First-principles data

Crystal  Case  Functional  Remark  Result
In-Ga-Zn oxide (amorphous, 1:3:2 metal atomic ratio)  In atom (bonded to 5 O; 3.70 Å from the defect) at interstitial H (charge +1; as a hydroxyl; nearest metals Ga at 2.5 Å, Ga at 2.5 Å, Ga at 3.3 Å, Zn at 3.4 Å and Ga at 3.5 Å)  LAK on r2SCAN geometries  such values missed their lab check, which had only other elements; a learned potential made the glass  ¹¹⁵In nuclear quadrupole coupling constant (C_Q) -302 MHz
B-doped Σ11 (113)[1$\bar{1}$0] symmetric tilt grain boundary in fcc Au  solute coverage of one atom per 0.71 nm²  RPBE  only its sign in r2SCAN was checked against measurements  solute-induced change in the work of separation per solute atom in the Rice-Wang model, lowest-energy site on either fracture surface (negative = embrittling) -0.48 eV